{"formula": "Ba8HfTi7O24", "sg": "I4mm", "xc": "r2SCAN shifted to the HSE06 gap", "RI (long-wavelength limit)": 2.21, "high-frequency dielectric constant": 4.88, "index of refraction at 589 nm": 2.28, "static electronic birefringence": 0.037, "birefringence (λ = 589 nm)": 0.054, "Abbe number": 22}
{"formula": "Tl4Sc3NpSe8", "sg": "R-3m", "xc": "r2SCAN+rVV10 shifted to the HSE06 gap", "RI (long-wavelength limit)": 3.01, "high-frequency dielectric constant": 9.04, "index of refraction at 589 nm": 2.97, "static electronic birefringence": 0.032, "birefringence (λ = 589 nm)": 0.679, "direct optical absorption onset E_onset at 1 μm⁻¹ [eV]": 1.22}
{"formula": "HgCdGeO4", "sg": "Cmcm", "xc": "r2SCAN shifted to the HSE06 gap", "RI (long-wavelength limit)": 2.05, "high-frequency dielectric constant": 4.19, "index of refraction at 589 nm": 2.13, "static electronic birefringence": 0.159, "birefringence (λ = 589 nm)": 0.181, "direct optical absorption onset E_onset at 1 μm⁻¹ [eV]": 2.99}
{"formula": "MnOF", "sg": "Imma", "xc": "r2SCAN+U shifted to the HSE06 gap", "RI (long-wavelength limit)": 1.88, "high-frequency dielectric constant": 3.52, "index of refraction at 589 nm": 1.94, "static electronic birefringence": 0.532, "birefringence (λ = 589 nm)": 0.623, "Abbe number": 18}
{"formula": "SmBiO2Br2", "sg": "P4mm", "xc": "r2SCAN+rVV10 shifted to the HSE06 gap", "RI (long-wavelength limit)": 2.27, "high-frequency dielectric constant": 5.15, "index of refraction at 589 nm": 2.35, "static electronic birefringence": 0.118, "birefringence (λ = 589 nm)": 0.131, "Abbe number": 21}
{"formula": "Co9FeO20", "sg": "P-1", "xc": "r2SCAN+U+rVV10 shifted to the HSE06 gap", "RI (long-wavelength limit)": 2.90, "high-frequency dielectric constant": 8.38, "index of refraction at 589 nm": 3.18, "static electronic birefringence": 0.880, "birefringence (λ = 589 nm)": 0.914, "direct optical absorption onset E_onset at 1 μm⁻¹ [eV]": 1.74}
{"formula": "RbUOCl4", "sg": "C2/m", "xc": "r2SCAN+rVV10 shifted to the HSE06 gap", "RI (long-wavelength limit)": 1.78, "high-frequency dielectric constant": 3.18, "index of refraction at 589 nm": 1.82, "static electronic birefringence": 0.059, "birefringence (λ = 589 nm)": 0.068, "Abbe number": 35}
{"formula": "TiMnIrGe", "sg": "F-43m", "xc": "r2SCAN shifted to the HSE06 gap", "RI (long-wavelength limit)": 4.36, "high-frequency dielectric constant": 19.0, "index of refraction at 589 nm": 5.30, "direct optical absorption onset E_onset at 1 μm⁻¹ [eV]": 2.01, "calculated optical absorption onset relative to Eg [eV]": 0.76, "direct optical absorption onset E_onset at 10 μm⁻¹ [eV]": 2.50}